DFT (r2SCAN) gives monoclinic Ag3AlIn2Te6 in C2 a ρ_calc of 5.662 g/cm³, an average nearest-neighbor distance of 2.732 Å, a lattice parameter a of 14.60 Å, a b of 6.321 Å, a cell length c of 9.129 Å and a conventional unit cell angle β of 110.5 °.